Calculated properties

orthorhombic barium yttrium indium silicide (BaY3InSi2) [Pmmm] by r2SCAN => crystal density 4.79 g/cm^3, formation energy with respect to competing phases 50 meV/atom, cohesive energy (E_coh) 4.43 eV per atom, N(E_F) 0.44 per eV per atom